First-principles data

Within r2SCAN, with faces that a learned potential relaxed and DFT didn't, pseudowollastonite-type SrSiO3 (face: (0 0 1)) is found to have a formation energy of a 5 nm particle, from slabs that a learned potential relaxed and DFT didn't of -3.154 eV per atom.